Task: estimate the r²SCAN ΔSCF on r²SCAN+rVV10 geometries result for a Ga atom (bonded to 3 C, and to O of the surface) of intact adsorbed GaEt3 on non-crystalline InGaZnO4 carrying 6.9 OH per nm² of surface (adsorption density 0.86 nm⁻²) (remark: its lab check passed, but had no case like this; one small patch, and a learned potential made the glass; the surface is metastable, as it has a lower form).
Answer: core-level Ga 2p3/2 binding-energy shift (relative to the substrate's own line) -0.91 eV, initial-state part of the Ga 2p3/2 shift (relative to the substrate's own line) -0.81 eV and final-state (screening) part of the Ga 2p3/2 shift (relative to the substrate's own line) -0.10 eV